We ran r2SCAN with semicore states on a Zn atom (bonded to 5 O at 1.99 to 2.15 Å) in amorphous In-Zn-O with In:Zn = 5:1 (defect-free, melt-quenched sample 3) (remark: such values missed their lab check; a learned potential made the glass) and found that its ⁶⁷Zn NMR quadrupolar coupling parameter C_Q is -11.1 MHz.